Simulation summary

A sheet of ZrSnP2Cl2 was studied in DFT-PBEsol (remark: doubtful), where its ionization potential equals 5.53 eV. A 2D form of MoSeTe was studied in DFT (LDA) (remark: doubtful), where its ionization potential equals 4.44 eV. Within DFT (LDA), a 2D form of HfZrSe₄ (+3% uniaxial strain along the shortest lattice vector, other dimensions fixed) is found to have an ionization potential of 5.67 eV. Within DFT (r2SCAN), a 2D form of GaBCO (same cell size and shape as AlBCO) (remark: doubtful) is found to have an ionization potential of 6.56 eV. A 2D form of AgBiCl₄ was studied in LAK, where its ionization potential equals 6.89 eV. A 2D form of W₂MoS₆ (+4.8% uniaxial strain along the shortest lattice vector, other dimensions fixed) was studied in DFT-PBEsol, where its ionization potential equals 5.74 eV. Within DFT (r2SCAN), a sheet of SnSSe is found to have an ionization potential of 6.51 eV. Within HSE06@PBE, a 2D form of BiSbTe₃ (+0.75% in-plane uniaxial strain perpendicular to the shortest lattice vector) is found to have an ionization potential of 5.27 eV.